Calculated properties

1. hydroxyl-terminated wurtzite ZnO(0001) with bridging OH at a surface density of 5.6 nm⁻², surface Zn atom (bonded to 4 O; 1.2 Å below the adsorbate-free surface's top heavy atom; one of 3 alike) beside the adsorbed product of the step O-H* + InMe2(dmp) → O-InMe(dmp)* + CH4 (dmp = 3-dimethylaminopropyl), adsorbed at a surface density of 0.92 × 10¹⁴ per cm²: r2SCAN+rVV10 (remark: the slab has an unscreened polarization field; the product may have lower forms) shortest bond length Zn-O 1.95 Å, longest bond length Zn-O 2.07 Å